Calculations on MeCHO adsorbed on bare monoclinic WO3(001) (molecularly adsorbed at 0.92 per nm²) with r2SCAN+rVV10 yield a shortest adsorbate–surface O–W distance of 2.26 Å, a largest C-O bond length change upon adsorption of 0.023 Å, a largest C-C bond length change upon adsorption of -0.022 Å and a largest C-H bond length change upon adsorption of -0.015 Å.
With r2SCAN+rVV10, we obtain for one Ti atom on free-standing monolayer 1H-WS2 with a vacancy of one W and all its six S neighbours (where it lands) (remark: this method missed its lab check) a distance from the sheet's mid-plane of 0.45 Å.
Calculations on Mo(CH2CHCH2)Cp(CO)2 adsorbed on Mo(321) with detailed balance with unit sticking on r2SCAN+rVV10//rev-vdW-DF2 (remark: the same calculation in rev-vdW-DF2 missed its lab check on binding energies; some starts fell apart, so it may be short-lived) yield a base-10 logarithm of the desorption rate constant in s⁻¹ at 200 °C of -49.2, a base-10 logarithm of the desorption rate constant in s⁻¹ at 300 °C of -37.0 and a base-10 logarithm of the desorption rate constant in s⁻¹ at 400 °C of -28.5.
Calculations on the band of the Si-H stretch of SiH bonded to two Cl and O (one mode per cell) at the reacting site before the step O-SiHCl2* + H2O → O-SiHCl(OH)* + HCl (earlier: SiHCl3 binds at O-H and loses Cl as HCl) on amorphous SiO₂ with a surface OH density of 4.1 nm⁻² (lateral cell size 1.5 nm²) with PBEsol (remark: such values missed their lab check in r2SCAN+rVV10; one small patch, and a learned potential made the glass) yield a harmonic wavenumber of 2247 cm^-1.